[PET-OMat-S (machine-learned potential)] Sn2K2CTe (#156): shear modulus (Hill average) = 14.66 GPa, Young's modulus (Hill average) = 35.96 GPa, elastic constant C11 = 51.17 GPa, elastic constant C12 = 8.68 GPa, elastic constant C13 = 8.39 GPa, elastic constant C33 = 44.03 GPa